Computed values

At the r2SCAN level, the Nb-W-Bi compound Nb₆WBi in Pm-3, no. 200 shows an energy relative to competing phases of 33 meV/atom and a density of states at the Fermi energy of 0.74 per eV per atom.

At the r2SCAN+DMFT at 600 K with a fixed double counting, paramagnetic level, NiMn₂VTiZr in Cm, no. 8 (double counting: fixed, bands: r2scan, kelvin: 600) shows an energy gap from paramagnetic DMFT of 0.0 eV, a m*/m_band (DMFT) of 1.45, a DMFT Sommerfeld coefficient per mole of formula units of 23.4 mJ/(mol K²), a largest long-lived local moment along one axis in paramagnetic DMFT of 0.62 μB and a largest instantaneous local magnetic moment along one axis from DMFT of 2.14 μB.